DFT results

Within AM05, Ag2Cu2PF (P4mm) is found to have a D(E) averaged from about 0.2 eV below to about 0.2 eV above E_F of 0.084 states/eV per atom.
HfTiNb2C2N2 (P3m1) was studied in PBEsol, where its D(E) averaged from about 0.2 eV below to about 0.2 eV above E_F equals 0.236 states/eV per atom.
Within r2SCAN, TiNbS4 (Cmmm) is found to have a D(E) averaged from about 0.2 eV below to about 0.2 eV above E_F of 0.467 states/eV per atom.
Co2NiAl (C2/m) was studied in PBEsol, where its D(E) averaged from about 0.2 eV below to about 0.2 eV above E_F equals 1.299 states/eV per atom, its avg. Fermi velocity v_F equals 2.103 10⁵ m/s, its DOS spin polarization near E_F equals -58.86 %, its largest local magnetic moment (spin contribution) equals 1.220 μB, its orientationally averaged unscreened plasma frequency equals 5.062 eV and its ρ × λ (directional average) equals 6.822 10⁻¹⁶ Ω m².
metallic silver (P = 9 GPa) was studied in SCC-DFTB (tight binding), where its D(E) averaged from about 0.2 eV below to about 0.2 eV above E_F equals 0.315 states/eV per atom and its avg. Fermi velocity v_F equals 12.14 10⁵ m/s.
Within WC, AgLiH2O2 (Pm) (P = 16 GPa) is found to have a D(E) averaged from about 0.2 eV below to about 0.2 eV above E_F of 0.013 states/eV per atom.
Within PBE, WRuP2 (Pmn21) (shear strain of +1.5% between the [100] and [001] directions) is found to have a D(E) averaged from about 0.2 eV below to about 0.2 eV above E_F of 0.610 states/eV per atom.
Within PBE, AgIn2 (R3m) (uniaxial strain ε = +0.75% along [11-20]) (remark: doubtful: the cells may differ in a second way, such as a distortion that only some of them made, so their differences needn't come from the stated change) is found to have a D(E) averaged from about 0.2 eV below to about 0.2 eV above E_F of 0.388 states/eV per atom, an E_strained − E_unstrained of -2.891 meV atom⁻¹ and a σ (uniaxial, tension positive) of 0.091 GPa.
Within PBEsol, Hf2Si2PI (P4mm) (uniaxial strain ε = -1% along [001]) (remark: doubtful) is found to have a D(E) averaged from about 0.2 eV below to about 0.2 eV above E_F of 0.194 states/eV per atom.
Na2Ni2CS (P4mm) (under biaxial strain of +2% in the (001) plane) was studied in LDA, where its D(E) averaged from about 0.2 eV below to about 0.2 eV above E_F equals 0.431 states/eV per atom.
Within PBEsol, SnBiF (P-6m2) is found to have a D(E) averaged from about 0.2 eV below to about 0.2 eV above E_F of 0.495 states/eV per atom and an avg. Fermi velocity v_F of 7.089 10⁵ m/s.
Within SCAN, TiW3 (C2/m) (uniaxial strain ε = +2% along [010]) is found to have a D(E) averaged from about 0.2 eV below to about 0.2 eV above E_F of 0.688 states/eV per atom.
PtTe2 (P-3m1) (-1.5% biaxial strain in the (10-10) plane) was studied in PBE, where its D(E) averaged from about 0.2 eV below to about 0.2 eV above E_F equals 0.416 states/eV per atom, its avg. Fermi velocity v_F equals 5.450 10⁵ m/s, its E_strained − E_unstrained equals 3.405 meV atom⁻¹ and its average in-plane stress (tensile positive) equals -1.402 GPa.
Within WC, In2PbGeO4 (P-3m1) (at 4 GPa) is found to have a D(E) averaged from about 0.2 eV below to about 0.2 eV above E_F of 0.365 states/eV per atom.
Nb2Ru4CuAl3 (Amm2) was studied in r2SCAN, where its D(E) averaged from about 0.2 eV below to about 0.2 eV above E_F equals 0.483 states/eV per atom.
GaTa (Cmmm) (uniaxial strain ε = -1.5% along [010]) was studied in LDA, where its D(E) averaged from about 0.2 eV below to about 0.2 eV above E_F equals 0.357 states/eV per atom, its avg. Fermi velocity v_F equals 5.929 10⁵ m/s, its E_strained − E_unstrained equals 1.688 meV atom⁻¹ and its σ (uniaxial, tension positive) equals -2.228 GPa.